Simulation summary

* WTaSe4 in P-6m2, +0.5% biaxial strain in the (0001) plane: DFT-PBE density of states within about 0.2 eV of the Fermi energy 0.431 states/eV per atom
* δ-TiH2, at 6 GPa: DFT-r2SCAN density of states within about 0.2 eV of the Fermi energy 0.528 states/eV per atom, average Fermi velocity 2.042 10⁵ m/s